Computed values

Task: estimate the optB88-vdW//rev-vdW-DF2 result for the splitting of surface-bound HCOOH into surface-bound CHOH and O on the rhodium (111) surface already carrying 1.9 cyclopentadienyl ligands per square nanometer (lateral cell area: 1.57 nm²) (remark: the same calculation in rev-vdW-DF2 missed its lab check on clean surfaces' barriers).
Answer: reverse reaction barrier with respect to separately adsorbed products 0.74 eV

Q: What does r²SCAN+rVV10//rev-vdW-DF2 give for Mo(C6H6)2* → Mo(C6H6)* + C6H6* on Mo(110) precovered with 11.4 O atoms/nm² (lateral cell area: 1.75 nm²) (remark: the same calculation in rev-vdW-DF2 missed its lab check on clean surfaces' barriers; the layer rearranges into a higher form than its reference, and a lower one may exist; the layer has a lower arrangement that the search missed; the path may rise further; only an estimate, as no saddle converged)?
A: The reverse reaction barrier with respect to separately adsorbed products is 1.77 eV.

Q: What does rev-vdW-DF2 give for the reaction Si2H6* → SiH3SiH2* + H* on Si-terminated Mo3Si(110) precovered with 5.9 I per nm² (1.35 nm² cell) (remark: this method missed its lab check on clean surfaces' barriers; getting through the layer probably has a higher barrier)?
A: The reverse reaction barrier with respect to separately adsorbed products is 0.32 eV and the apparent activation barrier, referenced to the gas-phase reactant is 0.16 eV.

Q: What does RPBE//rev-vdW-DF2 give for dissociation of adsorbed SiH2I2 into SiHI2* and H* on Si-terminated MoSi2(112) (tetragonal phase) bearing 4.0 PF3 per nm² (lateral cell area: 1.24 nm²) (remark: the surface itself rearranges; the layer rearranges into a lower form than its reference; an adsorbed state may be short-lived; the layer has a lower arrangement that the search missed; the search may have missed a lower arrangement of the layer; only an estimate, as no saddle converged)?
A: The reverse reaction barrier with respect to separately adsorbed products is 1.89 eV.

Q: What does RPBE//rev-vdW-DF2 give for SiH3Cl* ⟶ SiH2Cl* + H* on a 5.1 nm⁻² F-precovered, Si-terminated PtSi(011) surface (b < a < c) (lateral cell area: 1.58 nm²) (remark: the surface itself rearranges; the layer rearranges into a higher form than its reference, and a lower one may exist; the products may have a lower form, or attract; the top lies below the separated reactants or products)?
A: The reverse reaction barrier with respect to separately adsorbed products is -0.26 eV.

Q: What does r²SCAN+rVV10//rev-vdW-DF2 give for the reaction SiHCl3* → SiHCl2* + Cl* on Si-terminated TaSi2(10-12) precovered with 6.5 I per nm² (1.53 nm² cell) (remark: the same calculation in rev-vdW-DF2 missed its lab check on clean surfaces' barriers; the surface itself rearranges; the layer rearranges into a higher form than its reference, and a lower one may exist; an adsorbed state may be short-lived; the search may have missed a lower arrangement of the layer)?
A: The reverse reaction barrier with respect to separately adsorbed products is 2.19 eV.

Q: What does rev-vdW-DF2 give for Si3H8(ad) → SiH3SiH2SiH2(ad) + H(ad) on Co/Si-terminated CoSi(100) precovered with PF3 at 4.3 × 10¹⁴ cm⁻² (lateral cell area: 1.17 nm²) (remark: this method missed its lab check on clean surfaces' barriers; an adsorbed state may be short-lived)?
A: The reverse reaction barrier with respect to separately adsorbed products is 0.11 eV.

Q: What does optB88-vdW//rev-vdW-DF2 give for the surface reaction Si3H8* → SiH3SiHSiH3* + H* over NiSi(111) (Ni/Si termination) at an acac coverage of 1.9 per nm² (1.54 nm² cell, acac: acetylacetonate) (remark: the same calculation in rev-vdW-DF2 missed its lab check on clean surfaces' barriers)?
A: The reverse reaction barrier with respect to separately adsorbed products is 1.12 eV.

Q: What does optB88-vdW//rev-vdW-DF2 give for Si2H6* ⟶ SiH3SiH2* + H* on a 5.1 nm⁻² F-precovered, Si-terminated IrSi(011) surface (b < a < c) (lateral cell area: 1.57 nm²) (remark: the same calculation in rev-vdW-DF2 missed its lab check on clean surfaces' barriers; a bond is so stretched that an adsorbate may be little more than its pieces)?
A: The reverse reaction barrier with respect to separately adsorbed products is 1.55 eV.

Task: estimate the r²SCAN+rVV10//rev-vdW-DF2 result for the reaction cyclo[CCHCHCHCHCH]* → cyclo[CCCHCHCHCH]* + H* on Ru/Si-terminated CsCl-type RuSi(110) precovered with 12.3 Si per nm² (lateral cell area: 0.97 nm²) (remark: the same calculation in rev-vdW-DF2 missed its lab check on clean surfaces' barriers; the barrier may be too high, as the path starts above the reactants' lowest state; the surface itself rearranges).
Answer: reverse reaction barrier with respect to separately adsorbed products 1.45 eV and transition-state energy relative to that on the clean surface, both referenced to the gas phase -0.12 eV

Q: What does RPBE//rev-vdW-DF2 give for the reaction SiH3CH3* → CH3* + SiH3* on Si-terminated C54-TiSi2(111) precovered with 5.9 I per nm² (1.36 nm² cell) (remark: the surface itself rearranges; the layer has a lower arrangement that the search missed; DFT didn't follow the whole path)?
A: The reverse reaction barrier with respect to separately adsorbed products is 1.56 eV.

Task: estimate the optB88-vdW//rev-vdW-DF2 result for the CO* → C* + O* step on the Si-terminated NiSi2(111) surface at an Si precoverage of 15.6 atoms per nm² (lateral cell area: 1.15 nm²) (remark: the same calculation in rev-vdW-DF2 missed its lab check on clean surfaces' barriers; the surface itself rearranges; an adsorbed state may be short-lived; the barrier may be too high, as the path starts above the reactants' lowest state).
Answer: reverse reaction barrier with respect to separately adsorbed products 1.27 eV

Task: estimate the optB88-vdW//rev-vdW-DF2 result for the surface reaction CH3CH2I_ads → CH2CH2I_ads + H_ads on Ru(0001) with 2.0 × 10¹⁴ cm⁻² of preadsorbed CH2CHCHCH2 (lateral cell area: 1.02 nm²) (remark: the same calculation in rev-vdW-DF2 missed its lab check on clean surfaces' barriers; an adsorbed state may be short-lived; the saddle is mainly another motion than the bond's breaking; further bonds break past the saddle; the top lies below the separated reactants or products).
Answer: reverse reaction barrier with respect to separately adsorbed products -0.07 eV

Q: What does RPBE//rev-vdW-DF2 give for the reaction Al(CH3)* → Al* + CH3* on Al-terminated Al3Ta(110) precovered with 17.2 Al per nm² (lateral cell area: 1.4 nm²) (remark: the surface itself rearranges; the saddle has no imaginary mode on a rigid slab)?
A: The reverse reaction barrier with respect to separately adsorbed products is 0.37 eV.

Q: What does RPBE//rev-vdW-DF2 give for the Si3H8* → SiH3SiHSiH3* + H* step on Si-terminated NbSi2(10-12) at a CH3O precoverage of 7.8 nm⁻² (lateral cell area: 1.53 nm²) (remark: the surface itself rearranges; the layer rearranges into a higher form than its reference, and a lower one may exist; the barrier may be too low, as DFT didn't follow the whole path)?
A: The reverse reaction barrier with respect to separately adsorbed products is 0.34 eV.

Q: What does rev-vdW-DF2 give for SiH2I2* → SiH2I* + I* on δ-Ni2Si(100) (b < a < c), Ni-terminated, 5.7 Cl nm⁻² precoverage (lateral cell area: 1.05 nm²) (remark: this method missed its lab check on clean surfaces' barriers)?
A: The reverse reaction barrier with respect to separately adsorbed products is 1.54 eV, the apparent activation barrier, referenced to the gas-phase reactant is -1.16 eV and the transition-state energy relative to that on the clean surface, both referenced to the gas phase is 1.18 eV.

Task: estimate the rev-vdW-DF2 result for the dissociation of AlH(CH3)2* into AlH(CH3)* and CH3* on the Al-terminated Al3Ti(110) slab precovered by CH3CH(CH3)O at 3.6 per nm² (lateral cell area: 1.4 nm²) (remark: this method missed its lab check on clean surfaces' barriers; the layer rearranges into a higher form than its reference, and a lower one may exist; only an estimate, as no saddle converged).
Answer: reverse reaction barrier with respect to separately adsorbed products 0.70 eV and apparent activation barrier, referenced to the gas-phase reactant -0.94 eV

Q: What does RPBE//rev-vdW-DF2 give for the dissociation of Si3H8* into SiH3SiH2* and SiH3* on the Si-terminated CoSi2(111) slab precovered by PF3 at 1.8 per nm² (lateral cell area: 1.12 nm²) (remark: an adsorbed state may be short-lived)?
A: The reverse reaction barrier with respect to separately adsorbed products is 2.19 eV.

Task: estimate the r²SCAN+rVV10//rev-vdW-DF2 result for the reaction H2* → 2 H* on Si-terminated tetragonal WSi2(112) precovered with 9.6 Cl per nm² (1.24 nm² cell) (remark: the same calculation in rev-vdW-DF2 missed its lab check on clean surfaces' barriers; the surface itself rearranges; the layer rearranges into a lower form than its reference; the barrier may be far too high, as the path may not begin at the reactant's lowest pose; the saddle has no imaginary mode on a rigid slab; counts from the reactant's rearranged layer; the search may have missed a lower arrangement of the layer; may include a further rebuilding of the surface; DFT didn't follow the whole path).
Answer: reverse reaction barrier with respect to separately adsorbed products 0.94 eV

Q: What does RPBE//rev-vdW-DF2 give for CH3OH* dissociation to CH3O* and H* on the Ir(111) surface with 1.9 preadsorbed EtCp ligands per nm² (lateral cell area: 1.61 nm²)?
A: The reverse reaction barrier with respect to separately adsorbed products is 0.85 eV.

Task: estimate the r²SCAN+rVV10//rev-vdW-DF2 result for the dissociation of adsorbed CoCl2 into adsorbed CoCl and Cl on Al/Co-terminated CoAl(110) with 14.3 preadsorbed Al atoms per nm² (lateral cell area: 0.91 nm²) (remark: the same calculation in rev-vdW-DF2 missed its lab check on clean surfaces' barriers; the surface itself rearranges; an adsorbed state may be short-lived; the slab's lower magnetic state isn't used; may be off by tenths of an eV, from the treatment of spin).
Answer: reverse reaction barrier with respect to separately adsorbed products 0.30 eV